First-principles data

ZrSnTe in P4/nmm, No. 129
functional: r2SCAN meta-GGA
magnetic moment per atom: 0.0 μB per atom

CaLa5Sn2 in I4/mmm
functional: r2SCAN meta-GGA
theoretical density: 6.29 g/cm³
E_hull (compound itself excluded from the hull): 37 meV per atom
cohesive energy per atom: 4.06 eV atom⁻¹
electronic DOS g(EF): 1.02 per eV per atom